First-principles data

monoclinic La₄Ir₂Sn₃Ge₂ (#12) | DFT (r2SCAN) | colour CIELAB (L*): 74 | colour CIELAB (a*): 1 | colour CIELAB (b*): 3 | colour CIELAB (C*): 3
monoclinic Pd₃ZnB (#9) | DFT (r2SCAN) | colour CIELAB (L*): 75 | colour CIELAB (a*): 1 | colour CIELAB (b*): 2 | colour CIELAB (C*): 2